{"compound": "anhydrite (calcium sulfate)", "method": "r2SCAN", "hole polaron binding energy (Fröhlich model) [meV]": 489, "electron Fröhlich polaron binding energy [meV]": 163}